We ran r2SCAN meta-GGA on tetragonal Y₂Au₄ZnAl₃ (#115) and found that its Drude plasma energy ħΩ_p is 5.10 eV, its square root of the mean-square Fermi velocity is 6.61 ×10⁵ m/s, its figure of merit ρ0λ is 13.2 ×10⁻¹⁶ Ω m², its ωp,min is 3.87 eV, its ħω_p (max) is 5.62 eV and its ρλ along the most favorable axis is 10.9 ×10⁻¹⁶ Ω m².
When rhombohedral Na₂AgYCl₆ (#146) is calculated with r²SCAN+rVV10, the convex hull distance ΔE_hull is 13 meV per atom, the cohesion energy is 3.83 eV per atom and the ρ is 3.03 g/cm³.